Computed values

rhodium [Fm$\bar{3}$m], Sn randomly substituted for Rh, c = 5.8/100 per lattice site
functional: PBEsol
typical nearest-neighbour Sn–Sn separation: 3.49 Å
typical nearest-neighbor distance from Sn to Rh: 2.67 Å
typical nearest-neighbour Rh–Rh separation: 2.64 Å